DFT results

With DFT (PBEsol), we obtain for BeZnS₂ (No. 31) a ΔHf of -0.95 eV per atom.
Calculations on CsGaSe₂ (No. 15) with optB88-vdW (remark: doubtful: it includes the strain energy of another functional's geometry) yield a ΔHf of -1.02 eV per atom.
Calculations on Pt3TeSe5 (P3m1) with r2SCAN+D3(BJ) yield a ΔHf of -0.42 eV per atom.
With vdW-DF3-opt1, we obtain for LiAg₂Al₃Te₆ (No. 157) a ΔHf of -0.34 eV per atom.
With DFT-LDA, we obtain for RbNiSe₂ (No. 119) a ΔHf of -0.50 eV per atom.
With r2SCAN meta-GGA, we obtain for Li₂HfO₃ (No. 65) (remark: doubtful: two programs disagree under PBEsol) a ΔHf of -3.00 eV per atom. Experimentally, Li2HfO3 (monoclinic, C2/c) has a formation enthalpy of -1774 kJ/mol, or -3.0644 eV/atom (298 K).
Calculations on PtGe₂ (No. 225) with RPA@PBEsol (remark: doubtful: it includes the strain energy of another functional's geometry) yield a ΔHf of -0.26 eV per atom.
With DFT (PBEsol), we obtain for Rb2LiMoF6 (Fm-3m) a ΔHf of -2.65 eV per atom.
With GAM, we obtain for Ga₄SiGeSe₂ (No. 82) (remark: doubtful: it includes the strain energy of another functional's geometry) a ΔHf of -0.20 eV per atom.
Calculations on BeHg₄Se₅ (No. 82) with MACE-MPA-0 (machine-learned potential) yield a ΔHf of -0.31 eV per atom.
Calculations on NaMg2AlS4 (I-42m) with r2SCAN meta-GGA yield a ΔHf of -1.53 eV per atom.
With DFT-LDA, we obtain for Ga5Al3N7P (P3m1) (remark: doubtful: it includes the strain energy of another functional's geometry) a ΔHf of -0.93 eV per atom.
With r2SCAN+rVV10, we obtain for Bi₄Al₃GaO₁₂ (No. 2) a ΔHf of -2.17 eV per atom.
Calculations on TaSiGe (No. 153) with DFT-LDA yield a ΔHf of -0.42 eV per atom.
Calculations on CaPt₄Ag (No. 216) with MS-B86bl yield a ΔHf of -0.51 eV per atom.
Calculations on VAl₂F₄ (No. 139) with HSE06 hybrid DFT yield a ΔHf of -2.44 eV per atom.